Calculated properties

With r2SCAN+rVV10, we obtain for C18H14O in P-1, No. 2 a calculated Eg of 2.0 eV.